Simulation summary

formula & space group & case & functional & remark & result \\
\hline
SiTe2 & - & Sb substituting for Si in a sheet, 1 in 8 & HSE06 & doubtful: it includes the strain energy of another functional's geometry & substitution energy E_sub 1.16 eV \\
MgCd2Te3 (110) surface & Cmc21, No. 36 & 9.0 Å film & sX-LDA & - & electron affinity 3.78 eV \\
AgInSe2 & R-3m & Si substituting for Ag, 1 in 7 & r2SCAN & doubtful: the cell isn't fully relaxed & DOS within ~0.4 eV of EF 0.134 states/eV per atom \\
Ca2Mg3Ir & P63/mmc, No. 194 & Na(Ca) defect, 1 in 12 & r2SCAN & - & DOS within ~0.4 eV of EF 0.537 states/eV per atom \\
Fe4Co4Pt & Imm2 & - & EAM (force field) & - & Hill shear modulus 34.67 GPa; Young's modulus (Voigt–Reuss–Hill average) 97.01 GPa; ω_max(Γ) of the simulation cell 269.8 1/cm; νH 0.399; aggregate compressional wave velocity VP 4.435 km/s; polycrystalline transverse sound velocity 1.816 km/s \\
Zn3S2Te & Imm2, No. 44 & neutral V(Te) defect, 30-atom cell, from the pure elements & vdW-DF2 & doubtful: it includes the strain energy of another functional's geometry & formation enthalpy 1.06 eV \\
Na2AgTl3S6 & C2/m, No. 12 & - & PBEsol & - & E_form -0.41 eV/atom \\
Hf5Se4 & I4/m & - & HSE06 & - & DOS within ~0.4 eV of EF 0.362 states/eV per atom \\
Sc4Pd2CuIn & R-3m & (10-10) surface, 4.1 Å film & HSE12 & - & DOS within ~0.2 eV of EF 0.605 states/eV per atom \\
Zr3TiS8 & - & neutral V(S) defect (next to 3 Zr) in a sheet, 36-atom cell, from the pure elements & PBEsol & doubtful & formation enthalpy 2.75 eV \\
AgCuAlInTe4 & I-4, No. 82 & - & r2SCAN & - & Hill shear modulus 19.56 GPa; Young's modulus (Voigt–Reuss–Hill average) 51.79 GPa; formation energy referenced to the I-42m phases of AgCuAl2Te4 and AgCuIn2Te4 -2.954 meV per atom; νH 0.324; aggregate compressional wave velocity VP 3.656 km/s; polycrystalline transverse sound velocity 1.867 km/s \\
MgAg2GeS4 & Pmn21, No. 31 & Sn(Ge) defect, 1 in 4 & PBEsol & - & substitution energy E_sub 0.02 eV \\